{"compound": "CsBrI2", "space_group": "R-3m", "method": "DFT (LDA)", "remark": "doubtful: it includes the strain energy of another functional's geometry", "E_form [eV atom⁻¹]": -1.16}
{"compound": "YAuSTe", "space_group": "R-3m", "method": "DFT-HSE06", "E_form [eV atom⁻¹]": -1.25}
{"compound": "Ga2Al2N3P", "space_group": "Cm", "method": "DFT-HSE06", "E_form [eV atom⁻¹]": -0.63}
{"compound": "Ru4Al3Si", "space_group": "Pmmm", "method": "DFT-HSE06", "E_form [eV atom⁻¹]": -0.89}
{"compound": "InGaAl3N5", "space_group": "Imm2", "method": "DFT-PBEsol", "E_form [eV atom⁻¹]": -0.99}
{"compound": "CsO3", "space_group": "P21", "method": "r2SCAN+rVV10", "E_form [eV atom⁻¹]": -0.65}
{"compound": "GaAl5P3Bi3", "space_group": "Pmm2", "method": "DFT-r2SCAN", "E_form [eV atom⁻¹]": -0.28}
{"compound": "TiAs2O6F2", "space_group": "P-3m1", "method": "DFT (LDA)", "remark": "doubtful: it relaxed to a cell whose proportions differ from the given one's by over 8%", "E_form [eV atom⁻¹]": -1.99}